Calculated properties

[RPBE + dilute-defect thermodynamics with r2SCAN vibrations] Al4Ca (I4/mmm), calcium vacancy (remark: the same calculation in r2SCAN missed its lab check on diffusion in compounds): lg cd at thermal equilibrium, 400 °C, stoichiometric material, cd per lattice site = -6.4, log10 of the equilibrium defect concentration per lattice site at 400 °C with 0.2 at.% excess Al = -4.2, log10 of the equilibrium defect concentration per lattice site at 400 °C with 0.2 at.% excess Ca = -17.0